| formula | space group | system | method | result |
|---|---|---|---|---|
| B$_{2}$GaInN$_{4}$ | Pm | - | MACE-MPA-0 (machine-learned potential) | energy of formation -0.38 eV/atom |
| AuCuSi$_{4}$Ti$_{2}$ | P-4m2 | at 15 GPa | r2SCAN | volume 13.2 Å³/atom |
| KLaO$_{6}$Zr$_{2}$ | Fm-3m | - | r2SCAN | shear modulus (Hill average) 93.44 GPa; Young's modulus (Hill average) 237.3 GPa; elastic constant C11 348.1 GPa; elastic constant C12 83.99 GPa; elastic constant C44 73.91 GPa |
| CrNbCSi | R3m | -1.6% biaxial strain in the (0001) plane | vdW-DF-cx | calculated band gap 0.00 eV |